Computed values

bare InAs (110) substrate, surface In atom (bonded to 3 As, and to N of the adsorbate; 0.2 Å below the adsorbate-free surface's top heavy atom) beside the adsorbed product of the step SiMe3(NMe2) → SiMe3* + NMe2*, adsorbate coverage of 0.64 per nm² by r2SCAN+rVV10 (remark: the product may have lower forms) → d_min(In–As) 2.62 angstrom, length of the longest indium–arsenic bond 2.72 angstrom, interatomic distance of the In-N bond (substrate to adsorbate) 2.08 angstrom